r²SCAN+rVV10 run on short-circuited metal-insulator-metal stack (metal: Pt(111), insulator: wurtzite Al0.67Sc0.33N(0001)), 8 cation planes thick, ordered alloy with zigzag chains of the rarer cation, fcc Pt strained to fit the film, abrupt single-domain model, with Ti in place of the metal of the electrode's first plane at its top interface, polarized toward the top interface, planes counted from the interface that the polarization points away from (remark: not checked against measurements; an electrode reconstructed) finished: mean cation Bader charge in cation plane 7 = 2.23 e, mean cation Bader charge in cation plane 8 = 1.70 e
r²SCAN+rVV10 run on a shorted capacitor of polar (Pca21) Hf0.5Zr0.5O2 (001) between RuAl(110) electrodes, 8 cation planes thick, ordered alloy, CsCl-type RuAl strained to fit the film, abrupt single-domain model, polarization counted from cubic fluorite, with 1/2 O added and 1/2 H added for each outermost cation at its top interface, polarized away from the top interface, planes counted from the interface that the polarization points away from (remark: not checked against measurements) finished: mean cation Bader charge in cation plane 7 = 2.66 e, mean cation Bader charge in cation plane 8 = 2.34 e